{"formula": "Ba3Ta2O7", "sg": "#65", "xc": "r2SCAN+rVV10", "DOS at EF [per eV per atom]": 0.38}
{"formula": "AuZn2", "sg": "Cmcm", "xc": "r2SCAN", "DOS at EF [per eV per atom]": 0.25}
{"formula": "Y5ScZn4", "sg": "Pmmm", "xc": "r2SCAN", "DOS at EF [per eV per atom]": 0.83}
{"formula": "SrZn2GaGe", "sg": "#44", "xc": "r2SCAN", "DOS at EF [per eV per atom]": 0.20}
{"formula": "MnRhCu14", "sg": "Amm2", "xc": "r2SCAN", "DOS at EF [per eV per atom]": 0.33}
{"formula": "Zr2Ti4Zn3C3", "sg": "#15", "xc": "r2SCAN", "DOS at EF [per eV per atom]": 0.50}
{"formula": "RbAgPuSeS2", "sg": "#11", "xc": "r2SCAN+rVV10", "DOS at EF [per eV per atom]": 0.33}
{"formula": "Hf2ZrFe", "sg": "#63", "xc": "r2SCAN", "DOS at EF [per eV per atom]": 0.94}
{"formula": "BaIn2Sn8", "sg": "#12", "xc": "r2SCAN", "DOS at EF [per eV per atom]": 0.41}
{"formula": "Sr2Pd3ZnAl4", "sg": "#115", "xc": "r2SCAN", "DOS at EF [per eV per atom]": 0.51}
{"formula": "Mg2Ag2Au5", "sg": "P-1", "xc": "r2SCAN", "DOS at EF [per eV per atom]": 0.26}
{"formula": "Sc2ZrS", "sg": "R3m", "xc": "r2SCAN", "DOS at EF [per eV per atom]": 0.79}
{"formula": "Cu4AuGe", "sg": "#74", "xc": "r2SCAN", "DOS at EF [per eV per atom]": 0.31}
{"formula": "antiperovskite Ca3GeN", "xc": "r2SCAN", "DOS at EF [per eV per atom]": 0.59}
{"formula": "La2AgC", "sg": "#63", "xc": "r2SCAN", "DOS at EF [per eV per atom]": 0.55}
{"formula": "Pu2Tc2Ge2C", "sg": "#12", "xc": "r2SCAN", "DOS at EF [per eV per atom]": 0.79}